Computed values

According to r2SCAN meta-GGA, the (102) surface of K2(NO2)(NO3) in Pmc21, orthorhombic has a surface energy of 0.22 J m-2.
At the r2SCAN meta-GGA level, Tc3Ge in C2/m shows an E_f of -0.09 eV atom⁻¹.